Formula  Space group  System  Functional  Remark  Result
rhombohedral MgBi₂HfO₆  #146  -  SevenNet-0 (machine-learned potential)  without LO-TO splitting  highest phonon wavenumber at q = 0 (without LO–TO splitting) 657 cm⁻¹
hexagonal LaPdTe  #187  -  DFT-HSE06  -  B_0 83 GPa
hexagonal BaMg₃Se₄  #194  -  DFT-r2SCAN  -  static dielectric constant ε_0 18
hexagonal VCoGe  #194  -  WC  doubtful: the average over energy may be far from the value at the Fermi level itself, and can even change the other way  D(E) averaged from about 0.2 eV below to about 0.2 eV above E_F 1.055 states/eV per atom
cubic LiZnSn  #216  -  DFT-PBEsol  -  mean atomic volume 19 Å³ per atom
tetragonal Cs₃RbTe₂  #115  (001) in-plane biaxial strain of +0.75%  DFT-PBEsol  -  lowest zone-center optical phonon frequency (negative if imaginary) 37.97 cm⁻¹; mean high-frequency relative permittivity 3.615; direction-averaged n(0) 1.901; birefringence Δn (n_e − n_o) -0.004
SrTiSb  I4/mmm  +1% biaxial strain in the (110) plane  DFT-PBEsol  -  D(E) averaged from about 0.2 eV below to about 0.2 eV above E_F 1.040 states/eV per atom; elastic strain energy 1.629 meV per atom; mean biaxial stress (tension positive) 0.964 GPa
MgLiVO4  Cmcm  at 5 GPa  DFT-r2SCAN  without LO-TO splitting  highest phonon wavenumber at q = 0 (without LO–TO splitting) 937 cm⁻¹
Au2CuSiTe4  I-4  -  optB88-vdW  -  D(E) averaged from about 0.2 eV below to about 0.2 eV above E_F 0.581 states/eV per atom
trigonal MgCd₃Zn₂Se₆  #156  -  DFT-r2SCAN  -  formation energy -0.9 eV/atom
rhombohedral Sr₂RhGa  #160  -  WC+SOC  -  D(E) averaged from about 0.2 eV below to about 0.2 eV above E_F 0.727 states/eV per atom
monoclinic Ge₄Sn  #12  -  DFT-HSE06  doubtful: it includes the strain energy of another functional's geometry  formation energy 0.0 eV/atom
triclinic WAl  #2  -  r2SCAN+SOC  -  D(E) averaged from about 0.4 eV below to about 0.4 eV above E_F 0.458 states/eV per atom
triclinic Ba₂CuAgO₈  #1  -  LC-ωPBE  -  S-wave velocity of the polycrystalline material 1.993 km/s; Debye temperature from elastic constants 270.9 K
Li2Al2SSe3  C2  -  DFT-PBEsol  -  B_0 41 GPa
In2AlSb3  P3m1  -  DFT-HSE06  -  theoretical E_g (direct) 0.783 eV
TiNb5W2Al4  I4mm  -  DFT-r2SCAN  -  a 4.743 angstrom; lattice parameter c 17.75 angstrom; D_calc 8.219 g cm⁻³; nearest-neighbor distance averaged over all atoms 2.788 angstrom; d_min(Ti–first shell) 2.791 angstrom; distance from Ti to its farthest first-shell neighbor 3.354 angstrom
trigonal Bi₃Sb₂S  #164  -  DFT-r2SCAN  -  D_calc 8.388 g cm⁻³; nearest-neighbor distance averaged over all atoms 3.078 angstrom; a 4.476 angstrom; lattice parameter c 10.29 angstrom; average distance from the S site to its 6 nearest neighbors 3.024 angstrom
orthorhombic K₂ZnS₂  #72  -  DFT-r2SCAN  -  lowest zone-center optical phonon frequency (negative if imaginary) 89.88 cm⁻¹
rhombohedral Sc₂N  #166  -  PET-OMat-S (machine-learned potential)  -  lowest zone-center optical phonon frequency (negative if imaginary) 207.6 cm⁻¹
MgZn2Sc2O6  R3m  on the lattice of MgZn2In2O6  DFT-PBEsol  -  theoretical VBM–CBM gap 2.3 eV
tetragonal LuSbO₄  #88  -  r2SCAN+D3(BJ)-ATM  without LO-TO splitting  highest phonon wavenumber at q = 0 (without LO–TO splitting) 746 cm⁻¹
BaCoNiP2  I-4m2  -  SevenNet-l3i5 (machine-learned potential)  -  elastic modulus C44 29.97 GPa; VRH Poisson's ratio 0.311; speed of sound (longitudinal, polycrystalline) 4.490 km/s; S-wave velocity of the polycrystalline material 2.351 km/s; Debye temperature from elastic constants 297.0 K
tetragonal MgYLa₂O  #123  -  MS-PBEl  -  D(E) averaged from about 0.2 eV below to about 0.2 eV above E_F 0.859 states/eV per atom
Mg2MoPt3  P4/mmm  -  DFT-r2SCAN  -  formation energy -0.7 eV/atom
tetragonal GdIr₂Ga₂  #139  uniaxial strain ∥ [001]: +2%  DFT-PBEsol  -  magnetic moment per atom 1.4 μ_B/atom
tetragonal LiAgAl₂S₄  #82  -  DFT-PBEsol  -  harmonic mean of the directional hole effective masses 1.591 m0; Voigt–Reuss–Hill shear modulus 21.99 GPa; modulus of elasticity (Hill average) 58.67 GPa; elastic modulus C11 78.93 GPa; elastic modulus C12 46.53 GPa
In3AlN2As2  Cm  on the lattice of Ga3AlN2As2  PET-OMat-S (machine-learned potential)  without LO-TO splitting  highest phonon wavenumber at q = 0 (without LO–TO splitting) 666 cm⁻¹
cubic Cr₂Co  #227  (111) in-plane biaxial strain of -1.5%  WC  doubtful: the average over energy may be far from the value at the Fermi level itself, and can even change the other way  D(E) averaged from about 0.2 eV below to about 0.2 eV above E_F 1.065 states/eV per atom
KBiTeSe  R3m  -  DFT-PBEsol  -  mean atomic volume 33 Å³ per atom
tetragonal Na₂InGaS₄  #121  -  DFT-PBEsol  -  elastic modulus C13 30.88 GPa; elastic modulus C33 70.21 GPa; elastic modulus C44 3.00 GPa; VRH Poisson's ratio 0.410
Ti3TaC  Pm-3m  -  MS2  -  D(E) averaged from about 0.2 eV below to about 0.2 eV above E_F 0.949 states/eV per atom